Simulation summary

We ran rVV10 on C4H4N8O2 (space group P21/c) (at 6 GPa) (remark: without LO-TO splitting) and found that its ω_max(Γ) is 3250 cm-1.
When Ga2SiSe (space group I-42d, No. 122) (+4.5% shear strain between [100] and [001]) is calculated with HLE16, the strong-absorption onset (α = 10 μm⁻¹) is 2.136 eV, the reflectance (589 nm) is 35.90 %, the refractive index n (λ = 589 nm) is 3.941, the optical extinction coefficient at a wavelength of 589 nm is 0.421, the refractive index n (λ = 193 nm) is 1.356 and the optical extinction coefficient at a wavelength of 193 nm is 2.469.
We ran r²SCAN on Ba5Sn (space group P4/mmm, No. 123) and found that its crystal density is 3.908 g/cc, its average nearest-neighbour interatomic distance is 3.989 Å, its length of lattice vector a is 4.370 Å and its average distance from the Sn site to its 8 nearest neighbors is 3.607 Å.
When Na3InCl6 (space group R3, No. 146) (at 1 GPa) is calculated with r²SCAN, the atomic volume is 24 Å3/atom.